γ′-Ni3Al [Pm-3m], +2.4% uniaxial strain along [001], other dimensions held; PBEsol; mean distance to the nearest neighbour: 2.488 Å; shortest distance from Al to its first shell of neighbours: 2.488 Å; longest distance from Al to its first shell of neighbours: 2.518 Å
CoNiI4 [C2/m], +3% biaxial strain in the (100) plane, other dimensions held; rev-vdW-DF2; mean distance to the nearest neighbour: 2.693 Å; shortest distance from Co to its first shell of neighbours: 2.661 Å; longest distance from Co to its first shell of neighbours: 2.716 Å